Crystal & Symmetry & Theory & Remark & Result & experiment \\
\hline
SrRuO$_3$ & Imma & DFT (PBEsol) & - & net magnetization 0.00 Bohr magnetons per atom & SrRuO3 (Pnma): saturation moment per atom = 0.32 μB \\
Ta$_2$S$_5$ & Pmmn & DFT (PBEsol) & doubtful & relative permittivity ε$_r$ (electronic contribution, averaged over directions) 8.347; long-wavelength refractive index n$_∞$ averaged over polarisation directions 2.889 & - \\